DFT results

Calculations on CH3 on Ru(0001) with 3.1 Me-amd nm⁻² preadsorbed (1.59 nm² cell, Me-amd: N,N'-dimethylacetamidinate) with r²SCAN+rVV10//rev-vdW-DF2 (remark: the same calculation in rev-vdW-DF2 missed its lab check on clean surfaces; the clean surface's cell may differ in width) yield a change in adsorption energy relative to the clean surface (positive = weaker binding) of 0.60 eV. Calculations on Co(iPr-dad)2 adsorbed on Si-terminated CoSi2(111) precovered with 16.1 Si per nm² (1.49 nm² cell, iPr-dad: 1,4-diisopropyl-1,4-diazabutadiene) with RPBE//rev-vdW-DF2 (remark: the same calculation in rev-vdW-DF2 missed its lab check on clean surfaces; it binds differently on the clean surface) yield a change in adsorption energy relative to the clean surface (positive = weaker binding) of 0.00 eV. With RPBE//rev-vdW-DF2, we obtain for Al(CH3)2 on Al/Ni-terminated NiAl(110) with 3.0 Me-amd nm⁻² preadsorbed (1.64 nm² cell, Me-amd: N,N'-dimethylacetamidinate) (remark: the same calculation in rev-vdW-DF2 missed its lab check on clean surfaces; the clean surface's cell may differ in width) a change in adsorption energy relative to the clean surface (positive = weaker binding) of 1.90 eV. Calculations on Al(CH3)3 on Al-terminated Al3Ta(110) with a preadsorbed CH3 density of 8.6 × 10¹⁴ cm⁻² (1.4 nm² of surface per periodic cell) with RPBE//rev-vdW-DF2 (remark: the same calculation in rev-vdW-DF2 missed its lab check on clean surfaces; an adsorbed state may be short-lived; it may split as it lands; the layer has a lower arrangement that the search missed; it binds differently on the clean surface) yield a change in adsorption energy relative to the clean surface (positive = weaker binding) of 0.42 eV. Calculations on MoOF4 on Zn-precovered Mo(110) (14.3 Zn/nm²) (1.12 nm² of surface per periodic cell) with r²SCAN+rVV10//rev-vdW-DF2 (remark: the same calculation in rev-vdW-DF2 missed its lab check on clean surfaces; it may split as it lands; it binds differently on the clean surface) yield a change in adsorption energy relative to the clean surface (positive = weaker binding) of 2.24 eV. Calculations on adsorbed SiH3CH3 on the Si-terminated (110) surface of Mo3Si at a preadsorbed Si coverage of 17.7 atoms nm⁻² (1.35 nm² of surface per periodic cell) with optB88-vdW//rev-vdW-DF2 (remark: the same calculation in rev-vdW-DF2 missed its lab check on clean surfaces; the search may have missed a lower arrangement of the layer; it binds differently on the clean surface) yield a change in adsorption energy relative to the clean surface (positive = weaker binding) of 0.79 eV. With r²SCAN+rVV10//rev-vdW-DF2, we obtain for Al(CH3)2 adsorbed on Al-terminated RuAl(100) precovered with 16.7 O per nm² (1.07 nm² of surface per periodic cell) (remark: the same calculation in rev-vdW-DF2 missed its lab check on clean surfaces; the surface itself rearranges; the layer rearranges into a lower form than its reference; an adsorbed state may be short-lived; it binds differently on the clean surface) a change in adsorption energy relative to the clean surface (positive = weaker binding) of -2.78 eV. With rev-vdW-DF2, we obtain for Ni(iPr-dad)2 adsorbed on Ni/Si-terminated NiSi(111) precovered with 3.9 Cl per nm² (1.54 nm² cell, iPr-dad: 1,4-diisopropyl-1,4-diazabutadiene) (remark: this method missed its lab check on clean surfaces; includes a transfer of charge that depends on the cell, and is probably overstated; the search may have missed a lower arrangement of the layer; it binds differently on the clean surface) a change in adsorption energy relative to the clean surface (positive = weaker binding) of 0.46 eV. Calculations on SiHCl3 adsorbed on Si-terminated MnP-type RhSi(011) (axes b < a < c) precovered with 3.8 CH2CHCH2 per nm² (1.58 nm² of surface per periodic cell) with r²SCAN+rVV10//rev-vdW-DF2 (remark: the same calculation in rev-vdW-DF2 missed its lab check on clean surfaces; the layer has a lower arrangement that the search missed; it binds differently on the clean surface) yield a change in adsorption energy relative to the clean surface (positive = weaker binding) of 0.06 eV. With optB88-vdW//rev-vdW-DF2, we obtain for IrCl(CO)3 adsorbed on Al/Ir-terminated IrAl(110) precovered with 3.9 C2H5 per nm² (1.02 nm² cell) (remark: the same calculation in rev-vdW-DF2 missed its lab check on clean surfaces; an adsorbed state may be short-lived; it may split as it lands) a change in adsorption energy relative to the clean surface (positive = weaker binding) of 0.18 eV. Calculations on Al(CH3)2 adsorbed on Al/Sc-terminated Al3Sc(111) precovered with 3.0 (Cp) per nm² (2.03 nm² cell) with RPBE//rev-vdW-DF2 (remark: the same calculation in rev-vdW-DF2 missed its lab check on clean surfaces; the surface itself rearranges; may include a further rebuilding of the surface; the clean surface's cell may differ in width) yield a change in adsorption energy relative to the clean surface (positive = weaker binding) of 0.66 eV. Calculations on Rh(CH2CHCH2)2 adsorbed on Rh(111) precovered with 3.8 N per nm² (1.57 nm² cell) with RPBE//rev-vdW-DF2 (remark: the same calculation in rev-vdW-DF2 missed its lab check on clean surfaces; the clean surface was searched harder than the layer; the clean surface's cell may differ in width) yield a change in adsorption energy relative to the clean surface (positive = weaker binding) of 0.31 eV. With rev-vdW-DF2, we obtain for Al(CH3)2 adsorbed on Al-terminated θ-CuAl2(001) precovered with 3.8 (Cp) per nm² (1.83 nm² of surface per periodic cell) (remark: this method missed its lab check on clean surfaces; the surface itself rearranges; an adsorbed state may be short-lived; the search may have missed a lower arrangement of the layer; the clean surface's cell may differ in width) a change in adsorption energy relative to the clean surface (positive = weaker binding) of 0.68 eV. With r²SCAN+rVV10//rev-vdW-DF2, we obtain for MoBr4 adsorbed on Si-terminated tetragonal MoSi2(112) precovered with 7.3 H per nm² (1.24 nm² cell) (remark: the same calculation in rev-vdW-DF2 missed its lab check on clean surfaces; the surface itself rearranges; the layer rearranges into a higher form than its reference, and a lower one may exist; it may split as it lands) a change in adsorption energy relative to the clean surface (positive = weaker binding) of 1.16 eV. Calculations on OH on Ir(111) in the presence of preadsorbed EtCp (1.2 ligands/nm²) (1.61 nm² of surface per periodic cell) with optB88-vdW//rev-vdW-DF2 (remark: the same calculation in rev-vdW-DF2 missed its lab check on clean surfaces; the clean surface's cell may differ in width) yield a change in adsorption energy relative to the clean surface (positive = weaker binding) of -0.10 eV. With rev-vdW-DF2, we obtain for Co(CO)3(NO) on Al/Co-terminated CoAl(110) in the presence of preadsorbed hydrogen (4.4 × 10¹⁴ atoms/cm²) (0.91 nm² of surface per periodic cell) (remark: this method missed its lab check on clean surfaces; an adsorbed state may be short-lived) a change in adsorption energy relative to the clean surface (positive = weaker binding) of 0.02 eV. Calculations on SiH3CH3 adsorbed on Ni-terminated δ-Ni2Si(100) (axes b < a < c) precovered with 13.4 Si per nm² (1.05 nm² cell) with optB88-vdW//rev-vdW-DF2 (remark: the same calculation in rev-vdW-DF2 missed its lab check on clean surfaces; it may split as it lands; it binds differently on the clean surface) yield a change in adsorption energy relative to the clean surface (positive = weaker binding) of 1.21 eV. Calculations on SiH2Cl2 on Si-terminated NbSi2(10-12) with a preadsorbed CH3 density of 7.8 × 10¹⁴ cm⁻² (1.53 nm² of surface per periodic cell) with RPBE//rev-vdW-DF2 (remark: the same calculation in rev-vdW-DF2 missed its lab check on clean surfaces; the surface itself rearranges; it may split as it lands; an adsorbed state may be short-lived; may include a further rebuilding of the surface; it binds differently on the clean surface) yield a change in adsorption energy relative to the clean surface (positive = weaker binding) of 0.15 eV. Calculations on SiH2Cl2 on Si-terminated TaSi2(10-12) with a preadsorbed CH3 density of 7.9 × 10¹⁴ cm⁻² (1.53 nm² of surface per periodic cell) with RPBE//rev-vdW-DF2 (remark: the same calculation in rev-vdW-DF2 missed its lab check on clean surfaces; the surface itself rearranges; an adsorbed state may be short-lived; it may split as it lands; the layer has a lower arrangement that the search missed; it binds differently on the clean surface) yield a change in adsorption energy relative to the clean surface (positive = weaker binding) of 0.34 eV. Calculations on AlH3(N(CH3)3) adsorbed on Al/Rh-terminated RhAl(110) precovered with 3.0 PF3 per nm² (1.01 nm² cell) with RPBE//rev-vdW-DF2 (remark: the same calculation in rev-vdW-DF2 missed its lab check on clean surfaces; it may split as it lands) yield a change in adsorption energy relative to the clean surface (positive = weaker binding) of 0.51 eV. Calculations on TiCl4 adsorbed on Al-terminated γ-TiAl(110) precovered with 6.6 C2H5 per nm² (1.37 nm² of surface per periodic cell) with rev-vdW-DF2 (remark: this method missed its lab check on clean surfaces; the surface itself rearranges; the program warned about an electronic state; an adsorbed state may be short-lived; may include a further rebuilding of the surface; it binds differently on the clean surface) yield a change in adsorption energy relative to the clean surface (positive = weaker binding) of 1.89 eV.